Simulation summary

tetragonal intermetallic BaZnIn₆ (P4/mmm), neutral Ba interstitial, 32-atom cell / HSE / average DOS within approximately ±0.4 eV of the Fermi level 0.288 states/eV per atom
tetragonal intermetallic TiTaNb₂Co₈ (P4̄m2), neutral Nb antisite on the Co site (site 2 of 2), 24-atom cell / GGA-PBEsol / average DOS within approximately ±0.4 eV of the Fermi level 1.309 states/eV per atom / total spin magnetic moment of the cell 0.000 Bohr magnetons / maximum atom-resolved spin moment 0.000 Bohr magnetons